First-principles data

mono-F-terminated Si(111), one F per top-layer Si, etch step (*Si)3Si• + CHF3(g) → (*Si)3SiF + CHF2(g) (the dangling bond taking F from CHF3), A = 1.15 nm² per surface cell | transition-state theory on r2SCAN+rVV10 (remark: this method missed its lab check on barriers; semilocal DFT tends to lower or remove radicals' barriers) | log10 of the pseudo-first-order rate constant in s⁻¹ per free site, from the gas at 1 Torr and 25 °C -8.9 | log10 of the pseudo-first-order rate constant in s⁻¹ per free site, from the gas at 1 Torr and 250 °C -3.8 | log10 of the pseudo-first-order rate constant in s⁻¹ per free site, from the gas at 1 Torr and 600 °C -0.8 | log10(k/s⁻¹) from the adsorbed state at 25 °C -1.8 | log10(k/s⁻¹) from the adsorbed state at 250 °C 4.5
gas-phase ligand exchange via proton transfer RhCl(CO)2 + (CH3)3CNH2 → Rh((CH3)3CNH)(CO)2 + HCl | PW6B95-D3(BJ)//ωB97X-D3(BJ) (remark: the same calculation in ωB97M-V missed its lab check on transition metals' reaction enthalpies) | reaction enthalpy ΔHr (298 K) 69.9 kJ mol⁻¹
helium–iron neutral-atom pair in isolation, lowest electronic state found, unrestricted calculation | scalar-relativistic r2SCAN (remark: spin-contaminated, so the true ground state's may differ) | number of unpaired electrons (nα − nβ) at r = 0.7 Å 0.00 | number of unpaired electrons (nα − nβ) at r = 1.1 Å 2 | number of unpaired electrons (nα − nβ) at r = 1.2 Å 2
CH3 adsorbed on Cl-precovered Rh(111) with 6.0 Cl atoms per nm², lateral cell area: 1.01 nm² | RPBE//rev-vdW-DF2 (remark: the same calculation in rev-vdW-DF2 missed its lab check on clean surfaces) | Ead (negative = bound) -1.40 eV | shift in adsorption energy vs. the clean surface (positive if weaker) 0.02 eV